Y-substituted InP (F-43m, In-site dopant fraction 6.25%, dopant concentration 1.2×10²¹ cm⁻³), periodic array of neutral dopants, at the undoped r2SCAN+rVV10 lattice, site symmetry -43m
functional: DFT (r2SCAN)
remark: not checked against measurements
mean nearest-neighbor distance of Y: 2.673 Å
displacement of Y from the lattice site: 0.00 Å
mean nearest-neighbor distance of the replaced atom in the undoped host: 2.549 Å

β-Ga2O3 (C2/m) with Y on 1.67% of the Ga sites (6.3×10²⁰ cm⁻³), periodic array of neutral dopants, site beside 6 O, at the undoped r2SCAN lattice, site symmetry m
functional: DFT (r2SCAN)
remark: not checked against measurements
mean nearest-neighbor distance of Y: 2.216 Å
shortest nearest-neighbor distance of Y: 2.139 Å
longest nearest-neighbor distance of Y: 2.299 Å
displacement of Y from the lattice site: 0.17 Å
mean nearest-neighbor distance of the replaced atom in the undoped host: 1.998 Å